Calculated properties

- CH₃NH₂ adsorbed on the (101̄2) facet of TaSi₂ with Si as the terminating layer: optB88-vdW//rev-vdW-DF2 (remark: the same calculation in rev-vdW-DF2 missed its lab check) surface binding energy of the adsorbate, Eb (negative if bound) -1.04 eV, ΔE_form with CH₄, NH₃ and H₂ gases as the energy reference -0.02 eV
- TaF₅ on Si(100)-(2×1) with each dimer atom capped by a single H, undissociated, 0.85 molecules/nm²: rev-vdW-DF2//r2SCAN+rVV10 (remark: not checked against measurements; counts from the monomer, though the vapour can be largely dimers) adsorption energy, negative when adsorption is favourable -0.47 eV
- acetic acid adsorbed on β-Si3N4(0001) with 6.0 F and 6.0 NH per nm², undissociated, 0.67 molecules/nm²: RPA+rSE@PBEsol//r2SCAN+rVV10 (remark: not checked against measurements) adsorption energy, negative when adsorption is favourable -0.63 eV
- AlH(CH₃)Cl adsorbed on the (110) facet of Al₃Ta with Al as the terminating layer: RPBE//rev-vdW-DF2 (remark: the same calculation in rev-vdW-DF2 missed its lab check) surface binding energy of the adsorbate, Eb (negative if bound) -1.33 eV, E_form using solid Al and CH₄, HCl and H₂ gases as references -1.32 eV
- adsorbed NH on amorphous HfO₂ at an OH coverage of 6.7 groups per nm², undissociated, 0.84 molecules/nm²: rev-vdW-DF2//r2SCAN+rVV10 (remark: not checked against measurements; one small patch, and a learned potential made the glass; a bond of the surface opens) adsorption energy, negative when adsorption is favourable -2.33 eV
- Pt(CH3)2(cod) adsorbed on Si-terminated PtSi(011) (axes b < a < c), cod: 1,5-cyclooctadiene: RPBE//rev-vdW-DF2 (remark: the same calculation in rev-vdW-DF2 missed its lab check) surface binding energy of the adsorbate, Eb (negative if bound) -0.22 eV, reaction energy of formation from solid platinum, gaseous CH₄ and gaseous H₂ 11.03 eV
- EtCOOH adsorbed on amorphous Si2N2O with 1.7 NH2, 3.4 OH and 3.4 NH per nm², coverage 0.85 per nm², intact: HSE06-D3//r2SCAN+rVV10 (remark: not checked against measurements; one small patch, and a learned potential made the glass; the surface is metastable, as it has a lower form) adsorption energy, negative when adsorption is favourable -0.98 eV
- BH₃ on Ir(111): optB88-vdW//rev-vdW-DF2 (remark: the same calculation in rev-vdW-DF2 missed its lab check) surface binding energy of the adsorbate, Eb (negative if bound) -2.49 eV
- CH3CH2OH adsorbed on Ru(0001) precovered with 1.3 PhEt per nm², 1.59 nm² cell, PhEt: ethylbenzene: RPBE//rev-vdW-DF2 (remark: the same calculation in rev-vdW-DF2 missed its lab check on clean surfaces) surface binding energy of the adsorbate, Eb (negative if bound) 0.16 eV
- HCl bound to hydroxylated bixbyite-phase In₂O₃(111), areal density of bridging OH 3.4/nm², undissociated, 0.56 molecules/nm²: ωB97M-V//r2SCAN+rVV10 (remark: not checked against measurements; at best metastable, as a reacted form is lower in r2SCAN+rVV10) adsorption energy, negative when adsorption is favourable -0.25 eV
- WO2Cl2 adsorbed on W(110): r2SCAN+rVV10//rev-vdW-DF2 (remark: the same calculation in rev-vdW-DF2 missed its lab check; a pose with a barely broken bond is lower; some starts fell apart, so it may be short-lived) surface binding energy of the adsorbate, Eb (negative if bound) -4.62 eV, E_form using solid W and HCl, H₂O and H₂ gases as references -5.18 eV
- SiH₃N(CH₃)₂ on MnP-type RhSi(011), Si-terminated, in the b < a < c axis setting: rev-vdW-DF2 (remark: this method missed its lab check; some starts fell apart, so it may be short-lived) surface binding energy of the adsorbate, Eb (negative if bound) -1.76 eV, formation energy relative to CH₄(g), NH₃(g), SiH₄(g) and H₂(g) -0.14 eV
- BEt3 adsorbed on hydroxylated α-Al2O3(0001), with 15.3 bridging OH per nm², undissociated, 0.73 molecules/nm²: rev-vdW-DF2//r2SCAN+rVV10 (remark: not checked against measurements) adsorption energy, negative when adsorption is favourable -0.65 eV
- SiH₄(ads) on TiSi₂(021) (C49 structure, Si termination, a < c < b): rev-vdW-DF2 (remark: this method missed its lab check) surface binding energy of the adsorbate, Eb (negative if bound) -0.22 eV
- AlI3 adsorbed on Al/Ir-terminated IrAl(110) precovered with 7.8 Cl per nm², 1.02 nm² cell: optB88-vdW//rev-vdW-DF2 (remark: the same calculation in rev-vdW-DF2 missed its lab check on clean surfaces; the layer rearranges into a higher form than its reference, and a lower one may exist) surface binding energy of the adsorbate, Eb (negative if bound) -0.86 eV
- C₆H₆ adsorbed on Ru/Si-terminated CsCl-type RuSi(110): r2SCAN+rVV10//rev-vdW-DF2 (remark: the same calculation in rev-vdW-DF2 missed its lab check) surface binding energy of the adsorbate, Eb (negative if bound) -0.82 eV, E_form using CH₄ gas and H₂ gas as references 6.44 eV